amorphous InGaZnO4 of low density (5.53 g/cm³), O atom (bonded to 2 In and 1 Ga; 3.57 Å from the defect) at interstitial H (charge -1; as a hydroxyl; nearest metals Ga at 2.4 Å, In at 2.6 Å, In at 2.7 Å, Ga at 2.7 Å and Ga at 2.9 Å) by LAK on r2SCAN geometries (remark: such values missed their lab check; a learned potential made the glass; metals trap two of the electrons, and in HSE06 such forms are almost never as stable as charge +1) → electric quadrupole coupling constant C_Q of the O-17 nucleus 3.11 MHz